MnGe2 (101) surface [I4/mcm] by RPBE => H adsorption energy (RPBE) 0.20 eV, RPBE Ead(OH) 0.03 eV, relative adsorption energy Ead(H) − Ead(OH) at the RPBE level 0.16 eV
Mg4Ag3Tl [P4/mmm], (001) surface by RPBE (remark: relaxed again to a volume 8% larger than its try's) => H adsorption energy (RPBE) 0.034 eV, RPBE Ead(CO) -0.38 eV, relative adsorption energy Ead(H) − Ead(CO) at the RPBE level 0.42 eV